Simulation summary

HfO6Sr2Zr [C2/m]
functional: DFT-r2SCAN
negative of the reaction energy with ice: 0.09 eV per molecule